Simulation summary

alpha-quartz SiO$_{2}$, F substitutional on O complexed with a vacant O site (F$_{O}$–Va$_{O}$), M$_{tot}$ = 1 μ_B at q = 0, M$_{tot}$ = 0 μ_B at q = -1, metastable state at q = 0; DD-r²SCAN (remark: it has rearranged away from the named sites); ΔQ (0/-1) 7.90 amu^½ Å; maximum atomic displacement between charge states 0 and -1 0.74 Å
ordered Hf$_{0.5}$Zr$_{0.5}$O$_{2}$ (Pc, monoclinic), Mn substitutional on Hf (Mn$_{Hf}$), polar orthorhombic phase, Hf and Zr in alternate (001) planes, charge -1, spin 2, about C1 symmetry, nucleus: Zr with 7 O at 2.04 to 2.25 Å, 3.37 Å from the atom with the most spin; HSE06 (remark: hardly checked against measurements for such a metal; the isotropic part is numerically unsure by about 3 MHz; the isotropic part lacks core polarization); ⁹¹Zr Fermi contact term A$_{iso}$ -1.68 MHz
H-capped (001) face of silicon with 2×1 periodicity, band of the Si-H stretch of SiH bonded to three Si (one mode per cell) at the reacting site before the step H* + H* → H2(g) (at neighbouring atoms of two dimers in one row (Si-H and Sn-H)), slab model with a cell area of 2.4 nm²; GGA-PBEsol; harmonic frequency 2095 cm-1
Ti$_{3}$SiC$_{2}$ (P6$_{3}$/mmc, hexagonal), Cr diffusion via vacancies, occupying the Si lattice site, associated with a missing Si atom; PBEsol on r²SCAN geometries; m_Cr, lowest-energy state 1.60 Bohr magnetons
bare AlN (10-10) substrate, C atom (in C9H17HfN2; bonded to H, 2 C and Hf; one of 5 alike) of reacted HfCp(NMe2)3 (split into C9H17HfN2 (on Al and N) and C2H6N (on Al)), areal coverage of 0.59 per square nanometer; r²SCAN+rVV10 (remark: other products may be lower); r(C-H) 1.08 Å; C–C bond length 1.42 Å; r(C-Hf) 2.46 Å; height along the surface normal, measured from the adsorbate-free slab's topmost heavy atom 3.0 Å
pristine (-111) facet of m-HfO$_{2}$, C atom (bonded to 2 O and C, and to O of the surface) of intact adsorbed EtCOOH, areal coverage of 0.76 per square nanometer; HSE06 ΔSCF on r²SCAN+rVV10 geometries (remark: its lab check passed, but had no case like this; at best metastable, as a reacted form is lower; a bond of the surface opens); C 1s core ionization energy (relative to the vacuum level of the surface with no adsorbate, calibrated using one experimental peak) 294.46 eV
sinoite (Si$_{2}$N$_{2}$O), B substitutional on Si complexed with an O-on-N antisite defect (B$_{Si}$–O$_{N}$), most stable geometry for each charge state; HSE06 (remark: not checked against measurements); relaxation volume (charge state +1, electron reservoir at the VBM) -7.6 Å^3; defect relaxation volume in charge state +1 at E$_{F}$ = E$_{CBM}$ 1.7 Å^3
subsurface C_i beneath Ni/Si-terminated NiSi(010), a, b, c labelled so that b < a < c, 1.7 C atoms per square nanometre, most stable site 2.15 to 4.3 Å beneath the surface; BEEF-vdW on rescaled rev-vdW-DF2 geometries (remark: the same calculation in rev-vdW-DF2 missed its lab check on pure metals; metastable, as a structure with a displaced host atom lies lower); energy change on absorbing C from CH$_{4}$(g) and releasing 2 H$_{2}$(g) (negative if energetically favourable) 3.79 eV; energy with respect to surface-adsorbed C 1.97 eV
a-In–Ga–Zn–O with cation ratio In:Ga:Zn = 1:2:1, O atom (bonded to 1 In, 2 Ga and 1 Zn; 3.01 Å from the defect) at an O vacancy holding one H (charge +1; as H on metal; the missing O was bonded to 1 In and 2 Ga; nearest metals Ga at 1.9 Å, In at 2.1 Å, Ga at 2.4 Å, Zn at 2.8 Å and In at 3.6 Å); r²SCAN (remark: such values missed their lab check; a learned potential made the glass); ¹⁷O quadrupole coupling C_Q (eQV_zz/h) -1.98 MHz; electric field gradient asymmetry parameter 0.63
amorphous oxide of Ga and Zn in the atomic ratio 2:1, Ga atom (bonded to 4 O at 1.82 to 1.88 Å) (the lower in coupling of 2 such), defect-free, melt-quenched sample 6; r²SCAN (remark: such values missed their lab check; a learned potential made the glass); ⁷¹Ga quadrupolar coupling constant C_Q -6.8 MHz; electric field gradient asymmetry parameter 0.71
4H-SiC, Al substitutional on Si complexed with a Be substitutional on Si (Al$_{Si}$–Be$_{Si}$), 4H polytype, charge 0, spin 1/2, on the hexagonal site of Si and the quasi-cubic site of Si, about Cs symmetry, nucleus: Al with 4 C at 1.95 to 2.08 Å, part of the defect, 4.46 Å from the atom with the most spin; HSE06 (remark: the ground state is unsure; may be spin-contaminated; the isotropic part lacks core polarization); smallest-magnitude principal value of the ²⁷Al hyperfine tensor 7.24 MHz; intermediate-magnitude principal value of the ²⁷Al hyperfine tensor 30.9 MHz; ²⁷Al principal hyperfine constant A$_{ii}$ (largest in magnitude) 31.7 MHz
BN (F-43m), N on B's site, charge -1, spin 1/2, about Cs symmetry, nucleus: N with 2 N at 1.43 Å, part of the defect, 1.9 Å from the atom with the most spin; r²SCAN on HSE06 geometries (remark: in a test radical the isotropic part was over 25% off the all-electron value); ¹⁴N isotropic hyperfine coupling constant 297 MHz; dipolar hyperfine coupling T of ¹⁴N (A∥ = A$_{iso}$ + 2T) 19.0 MHz
amorphous oxide of In and Zn in the atomic ratio 2:1, Zn atom (with a share of the trapped electrons; neighbours O at 1.94, 2.05 and 2.08 Å; nearest metal Zn at 2.41 Å; 1.74 Å from the defect) at an O vacancy with one H 3.7 Å away (charge -1; as H on metal; the missing O was bonded to 1 In and 2 Zn; the metals nearest to the vacant site are Zn at 1.7 Å, In at 1.8 Å, Zn at 1.8 Å, Zn at 3.0 Å and In at 3.4 Å); HSE06 ΔSCF on r²SCAN geometries (remark: not checked against measurements; a learned potential made the glass; it may ionize in a larger cell; metals trap two of the electrons, and in HSE06 such forms are almost never as stable as charge +1; without the cell's charged background, about 0.2 eV higher per unit of positive charge); E$_{B}$(Zn 2p) − ⟨E$_{B}$(Zn 2p, defect-free film)⟩ -0.32 eV
gas-phase dissociation PCl2(hmds)⁺ → PCl(hmds)⁺ + Cl, hmds: bis(trimethylsilyl)amido; ωB97M-V//ωB97X-D3(BJ) (remark: not checked against measurements); D(0 K) 1.55 eV
tetragonal rutile SnO$_{2}$, Ga substitutional on Sn complexed with an In substitutional on Sn (Ga$_{Sn}$–In$_{Sn}$), charge -1, spin 1/2, about Cs symmetry, nucleus: Sn with 6 O at 2.04 to 2.07 Å, 4.78 Å from the atom with the most spin; PBEsol on HSE06 geometries (remark: the isotropic part lacks core polarization); isotropic ¹¹⁹Sn hyperfine coupling constant A$_{iso}$ 27.9 MHz; anisotropic part (A∥ − a)/2 of the ¹¹⁹Sn hyperfine interaction 0.41 MHz
a bilayer of WSSe (S-W-Se from the bottom) on WSSe (Se-W-S from the bottom) sliding from AbA BcB to AbA CaC stacking, under a vertical pressure of 2 GPa, sites lettered from the bottom, anions in capitals; optB86b-vdW (remark: not checked against measurements; sensitive to the choice of valence shells); shear domain wall energy (Frenkel-Kontorova model) 1.293 eV/nm; tensile domain wall energy (Frenkel-Kontorova model) 2.035 eV/nm; tensile DW width (FK model) 4.92 nm
self-trapped holes (a peroxide at charge +2) in amorphous Ga-Zn oxide (Ga:Zn = 1:2), mean of sites at the valence band edge, Fermi level at the conduction band edge, with respect to the perfect film; DD-PBE0 (remark: a learned potential made the glass; not checked against measurements, and a related check on crystals missed); energy required to form the defect in charge state +2 5.36 eV
GaN, Ge substitutional on Ga complexed with a Mn substitutional on Ga (Ge$_{Ga}$–Mn$_{Ga}$), charge +1, spin 2, about C1 symmetry, nucleus: Ge with 4 N at 1.85 to 1.89 Å, part of the defect, 3.24 Å from the atom with the most spin; HSE06 (remark: the isotropic part lacks core polarization); germanium-73 hyperfine tensor eigenvalue closest to zero -1.67 MHz; ⁷³Ge hyperfine principal value A$_{2}$ (ordered by magnitude) -1.80 MHz; principal component of A(⁷³Ge) with the largest absolute value -2.06 MHz
near-interface C dangling bond (three C–Si back bonds) in Al$_{2}$O$_{3}$/4H-SiC(0001) after H addition, depth 1.0 Å in the 4H-SiC, Al$_{2}$O$_{3}$ on C-face (000-1), interface 2; HSE06 (remark: one site in one model; a lower structure may be missing; a lower state of another sort isn't counted; this method missed its lab check); H binding energy at fixed charge state q = 0 (free-atom reference, positive = bound) 4.27 eV; H binding energy E$_{b}$ (vs. free atom, positive = bound, E$_{F}$ at the 4H-SiC VBM) 4.27 eV; binding energy relative to an isolated H atom with the Fermi level at midgap of 4H-SiC (positive = bound) 4.10 eV; H binding energy relative to the gas-phase atom (positive when bound, electron chemical potential at the 4H-SiC CBM) 2.53 eV
IrAl (Pm-3m, cubic), Ni substitutional on Al (Ni$_{Al}$); RPBE on r²SCAN geometries (remark: not checked against measurements; may not be converged with the cell's size); solution energy of Ni relative to bulk Ni and bulk Al 1.36 eV
bare Mo(110), band of the C-H stretch of CH3 bonded to three Mo (the highest in wavenumber of 3 such; one mode per cell) at the reacting site after the step InMe3 → InMe2* + Me*, 1.1 nm² cell; GGA-PBEsol (remark: the product may have lower forms); ⟨d⟩ of the stretching bonds 1.126 Å
pristine cobalt (0001) substrate, Cl atom (in ClHSi; bonded to Si) of reacted SiH3Cl (split into ClH2Si (on Co) and H (on Co)), areal coverage of 1.19 per square nanometer; r²SCAN ΔSCF on r²SCAN+rVV10 geometries (remark: not checked against measurements; other products may be lower); Cl 2p3/2 BE shift (after adding the work function of the surface without adsorbates, reference: Cl attached to Si in SiH$_{3}$Cl vapor) -1.82 eV; Cl 2p3/2 BE shift, initial-state part (adsorbate-free surface WF added, reference: Cl bonded to Si in gas-phase SiH$_{3}$Cl) 0.78 eV; electronic relaxation part of the work-function-corrected chlorine 2p3/2 XPS shift vs. Cl attached to Si in SiH$_{3}$Cl vapour (Φ of the adsorbate-free surface added) -2.60 eV
hexagonal La2O3 (P-3m1), Co on La's site, charge 0, spin 2, about Cs symmetry, nucleus: Co with 4 O at 1.83 to 1.95 Å, part of the defect and with the most spin; r²SCAN on HSE06 geometries; N↑ − N↓ in the atom's Voronoi cell 2.979 electrons
zinc-blende GaP (F-43m), As on P's site next to a vacancy of P, in the lowest form on its migration path; r²SCAN (remark: not checked against measurements); relaxation volume (charge state +1, electron reservoir at the VBM) -1.7 Å^3; defect relaxation volume in charge state +1 at E$_{F}$ = E$_{CBM}$ -4.8 Å^3
MoN (Pnma, orthorhombic), one B atom captured by the N monovacancy, B with 6 Mo neighbors, incl. vacancy formation, μ_B from α-B, μ_N from elemental N; RPBE on rescaled r²SCAN geometries (remark: not checked against measurements; the defect's cell may have distorted, which slightly raises its energy); heat of solution without zero-point correction 0.57 eV
hydroxylated anatase TiO$_{2}$(001) (4.7 terminal OH nm⁻²), reaction O-TiF3* + H2O → O-TiF2(OH)* + HF (co-reactant's ligand exchange; following O-H* + TiF4 → O-TiF3* + HF; the grafted Ti is bonded to one O and one OH of the surface), 1.28 nm² simulation cell; r²SCAN+rVV10; TS distance between the H and F atoms that become bonded 1.04 Å; TS distance between the Ti and O atoms that become bonded 1.91 Å; TS bond length of the O–H bond that is cleaved 1.31 Å; TS bond length of the Ti–F bond that is cleaved 3.58 Å; lower bound on the imaginary mode frequency at the first-order saddle point 62 cm-1
Si$_{3}$H$_{8}$* → SiH$_{3}$SiHSiH$_{3}$* + H* step on Ni-terminated δ-Ni$_{2}$Si(100), indexed with b < a < c, at an Cl precoverage of 5.7 nm⁻², periodic surface cell of 1.05 square nanometres; rev-vdW-DF2 (remark: this method missed its lab check on clean surfaces' barriers; an adsorbed state may be short-lived; it may split as it lands); activation energy (E$_{a}$) relative to the adsorbed reactant state 0.26 eV
Pt(111)/w-Al$_{0.67}$Sc$_{0.33}$N(0001)/Pt(111) capacitor in short circuit, 8 cation planes thick, ordered alloy with zigzag chains of the rarer cation, fcc Pt strained to fit the film, abrupt single-domain model, with Ga in place of all the outermost cations at its top interface, polarized toward the top interface, planes counted from the interface that the polarization points away from; r²SCAN+rVV10 (remark: not checked against measurements); out-of-plane polar cation–anion displacement δ$_{z}$ in cation plane 7 0.52 Å; out-of-plane polar cation–anion displacement δ$_{z}$ in cation plane 8 0.61 Å
GB diffusion of Hf in the Σ5 (210)[001] symmetric tilt GB of fcc Cu; GGA-PBEsol (remark: the same calculation in r2SCAN missed its lab check); relative stability of substitutional Hf (energy above the lowest-energy Hf state there) 0.33 eV; E(Hf_Cu + V_Cu pair) − E(most stable Hf state there) 0.00 eV; relative energy of the Hf interstitial or interstitialcy, referenced to the most stable Hf state there 0.41 eV
amorphous oxide of In and Ga in the atomic ratio 1:5, O atom (bonded to 1 In and 2 Ga at 1.82 to 2.13 Å), defect-free, melt-quenched sample 3; r²SCAN (remark: such values missed their lab check; a learned potential made the glass); ¹⁷O quadrupole coupling C_Q (eQV_zz/h) 5.39 MHz; electric field gradient asymmetry parameter 0.22
a-In–Ga–Zn–O with cation ratio In:Ga:Zn = 1:4:1, O atom (bonded to 1 In and 2 Ga; 3.49 Å from the defect) (the higher in coupling of 2 such) at interstitial H (charge -1; as a hydroxyl; nearest metals Ga at 2.3 Å, Ga at 2.5 Å, Ga at 2.5 Å, Ga at 2.9 Å and In at 3.3 Å); LAK on r²SCAN geometries (remark: such values missed their lab check; a learned potential made the glass; metals trap two of the electrons, and in HSE06 such forms are almost never as stable as charge +1; includes a lasting rearrangement of the glass); ¹⁷O quadrupole coupling C_Q (eQV_zz/h) 4.87 MHz
Tl-doped 3C-SiC (F-43m) with 3.12% of the Si sites substituted (1.5×10²¹ cm⁻³), neutral dopant in a -43m configuration, repeated periodically, cell clamped at the dopant-free r2SCAN lattice; r²SCAN (remark: not checked against measurements); average Tl nearest-neighbor distance 2.164 Å; displacement of the Tl atom from its ideal lattice site 0.00 Å; total moment μ$_{tot}$ per dopant 0.92 Bohr magnetons; mean undoped-host bond length at the substitution site 1.887 Å